Simulation summary

crystal & symmetry & case & theory & result \\
\hline
KNbO₂ & P6₃/mmc & gap: HSE06, wavelength: 589, thickness: 500 & r2SCAN with independent particles and HSE06's gap, at long wavelengths & independent-particle refractive index in the long-wavelength limit 2.71; long-wavelength birefringence in the independent-particle approximation 0.848 \\
Co₆AlGe & P4/mmm & - & DFT-r2SCAN & mean formation energy of a set of vacancies 1.07 eV \\
GaV5F24 & P-1 & - & r2SCAN+rVV10 & modulus of rigidity 22 GPa; Young's modulus of elasticity 51 GPa \\
Na₂ZnSiSe₄ & I4̄2m & - & DFT-r2SCAN & V/N 23 Å³/atom \\